First-principles data

transition-state theory on r²SCAN+rVV10 predicts that the reaction C7H5O* + H2 → benzaldehyde + H* at a full inhibitor layer of benzaldehyde (bound by benzaldehyde → C7H5O* + ½ H2; 2.0 per nm²) on bare W(110) (1.48 nm² cell, gas at 10 Pa) (remark: this method missed its lab check on layers' densities and losses; a lower path may exist; with estimated vibrations) has a log10 of the prefactor of the reaction from the adsorbed state in s⁻¹ (250 °C) of 10.9 and a log10 of the rate constant of the reaction from the adsorbed state in s⁻¹ (250 °C) of 5.3.
r²SCAN-D4//ωB97X-D3(BJ) predicts that the gas-phase reaction MoO2Br2 + Si(OH)(OSiH3)3 → MoO(OSi(OSiH3)3)(OH)Br2 (second reactant: a molecular model of a lone silanol; surface modeled: silica) (remark: not checked against measurements) has an activation enthalpy at 298 K (from separated reactants, singlet path) of 46.1 kJ/mol.
harmonic transition-state theory on RPBE//rev-vdW-DF2 predicts that the reaction Rh(C2H4)2(Cp)* → Rh(cyclo[CCHCHCHCH])(C2H4)2* + H* on Rh(111) precovered with 5.1 H per nm² (lateral cell area: 1.57 nm²) (remark: may be too fast, as any rise to the separated fragments isn't counted; the reactant is unbound in this method, so this means little) has a log10 of the forward rate constant in s⁻¹ (200 °C) of 9.2, a log10 of the forward rate constant in s⁻¹ (300 °C) of 9.9 and a log10 of the forward rate constant in s⁻¹ (400 °C) of 10.5.
a collision-limit estimate on CCSD(T)//PBE0-D3(BJ) predicts that the gas-phase reaction Ni(C2Me2)(CO)3 → Ni(CO)3 + butyne (C2Me2: 2-butyne, butyne: 2-butyne) (remark: not checked against measurements) has a log10 of an upper bound on the high-pressure rate constant in s⁻¹ (200 °C) of 9.2, a log10 of an upper bound on the high-pressure rate constant in s⁻¹ (300 °C) of 10.7 and a log10 of an upper bound on the high-pressure rate constant in s⁻¹ (400 °C) of 11.7.
RPBE//rev-vdW-DF2 gives the surface reaction CH3C(CH)CHC(C)CH2(ads) + O(ads) → CH3C(C)CHC(C)CH2(ads) + OH(ads) on Ru(10-15) (remark: a much lower path may exist) an activation barrier from the separately adsorbed reactants of 2.30 eV.
r²SCAN on r²SCAN+rVV10 geometries gives a C atom (bonded to 3 H and C; C-C 1.53 Å; one of 3 alike) of intact adsorbed SiH3(NiPr2) on bare a-InGaZnO4 (θ = 0.86 nm⁻²) (remark: one small patch, and a learned potential made the glass; partly dissociated, with a bond stretched by over 18%; at best metastable, as a reacted form is lower; a bond of the surface opens) a Bader charge of C (ground state) of 0.04 e, a Bader charge of C (with the core hole, counting its charge) of -1.10 e, an adsorbate's gain of Bader electrons with the core hole (which overstates the charge transfer) of 0.16 and a range of the initial-state C 1s shifts over the like atoms (highest less lowest) of 0.26 eV.
ωB97M-V//ωB97X-D3(BJ) predicts that the gas-phase addition of BCl3 to MoOCl4 to form Mo(BCl2O)Cl5 (remark: not checked against measurements) has a transition-state enthalpy at 298 K (relative to the separated reactants, singlet path, step 1 of 2) of 56.9 kJ/mol.
HISS gives interstitial H near the Ge(001)/GeO2 interface (2.4 Å into the amorphous GeO2 from interface 1, bonded to 1 O at charge +1, bonded to 1 O at charge -1, Fermi level at the VBM of Ge, against H2 molecules) (remark: one site in one model; the H stays a proton, with its electrons on the stack's own atoms; not checked against measurements) a formation energy (charge 0) of -0.27 eV and a formation energy (charge -1) of -0.01 eV.